Calculated properties

Crystal  Space group  Method  Result
H14N4O6RuS2  P21/c  r2SCAN+rVV10 shifted to the HSE06 gap  principal refractive index at 589 nm (axis inclined 50° to c) 1.70; refractive index for 589 nm light polarised at an angle of 24° to the a-axis 1.78; index of refraction along b at a wavelength of 589 nm 1.81
C9H13ClNO2P  P-1  r2SCAN+rVV10 shifted to the HSE06 gap  principal refractive index at 589 nm (axis inclined 35° to c) 1.57; refractive index for 589 nm light polarised at an angle of 29° to the a-axis 1.75; 589 nm refractive index along an indicatrix axis inclined at 37° to b 1.79
Br4Cl2Cs2Np  C2/m  r2SCAN+rVV10 shifted to the HSE06 gap  principal refractive index at 589 nm (axis inclined 36° to c) 1.81; refractive index for 589 nm light polarised at an angle of 35° to the a-axis 1.85; index of refraction along b at a wavelength of 589 nm 1.86
C28H34Cl4Cu2N4O2  P1  r2SCAN+rVV10 shifted to the HSE06 gap  589 nm refractive index along an indicatrix axis inclined at 25° to b 1.59; refractive index for 589 nm light polarised at an angle of 37° to the a-axis 1.88; principal refractive index at 589 nm (axis inclined 17° to c) 2.10
α-F2Kr  -  r2SCAN+rVV10 shifted to the HSE06 gap  ordinary index no at 589 nm (E ⊥ c) 1.41; refractive index n in the crystallographic c direction at λ = 589 nm 2.39
W3Te2S4  P3m1  r2SCAN+rVV10 shifted to the HSE06 gap  ordinary index no at 589 nm (E ⊥ c) 4.02; refractive index n in the crystallographic c direction at λ = 589 nm 3.36
FeNa2Se2  Ibam  r2SCAN shifted to the HSE06 gap  refractive index na at 589 nm 2.39; index of refraction along b at a wavelength of 589 nm 2.32; refractive index n in the crystallographic c direction at λ = 589 nm 3.65
NaCuTiO3  Pnma  r2SCAN shifted to the HSE06 gap  refractive index na at 589 nm 2.12; index of refraction along b at a wavelength of 589 nm 2.39; refractive index n in the crystallographic c direction at λ = 589 nm 2.28
Cs2O5Pu  P4/mmm  r2SCAN+rVV10 shifted to the HSE06 gap  ordinary index no at 589 nm (E ⊥ c) 1.97; refractive index n in the crystallographic c direction at λ = 589 nm 2.09
C6H9CdCl2N3S  P-1  r2SCAN+rVV10 shifted to the HSE06 gap  n(589 nm) nearly ⊥ bc 1.66; 589 nm refractive index along an indicatrix axis inclined at 23° to b 1.92; principal refractive index at 589 nm (axis inclined 24° to c) 1.94
C10H8CdN2O2S2  P21/c  r2SCAN+rVV10 shifted to the HSE06 gap  index of refraction along b at a wavelength of 589 nm 1.88; refractive index for 589 nm light polarised at an angle of 49° to the a-axis 2.11; principal refractive index at 589 nm (axis inclined 38° to c) 2.31
Cl6Cs3Ti  C2/c  r2SCAN+U+rVV10 shifted to the HSE06 gap  principal refractive index at 589 nm (axis inclined 27° to c) 1.73; index of refraction along b at a wavelength of 589 nm 1.73; refractive index for 589 nm light polarised at an angle of 37° to the a-axis 1.75
AsCl6KPb  P312  r2SCAN+rVV10 shifted to the HSE06 gap  ordinary index no at 589 nm (E ⊥ c) 2.06; refractive index n in the crystallographic c direction at λ = 589 nm 2.01
C14H14O3S  P-1  r2SCAN+rVV10 shifted to the HSE06 gap  589 nm refractive index along an indicatrix axis inclined at 26° to b 1.61; principal refractive index at 589 nm (axis inclined 26° to c) 1.83; refractive index for 589 nm light polarised at an angle of 38° to the a-axis 2.22
NbOCl2  C2  r2SCAN+rVV10 shifted to the HSE06 gap  index of refraction for 589 nm light polarized perpendicular to the bc-plane 2.11; index of refraction along b at a wavelength of 589 nm 2.38; refractive index n in the crystallographic c direction at λ = 589 nm 2.84
CsIn2PuCl6  P1  r2SCAN+rVV10 shifted to the HSE06 gap  589 nm refractive index along an indicatrix axis inclined at 13° to b 1.83; principal refractive index at 589 nm (axis inclined 42° to c) 1.86; refractive index for 589 nm light polarised at an angle of 33° to the a-axis 1.87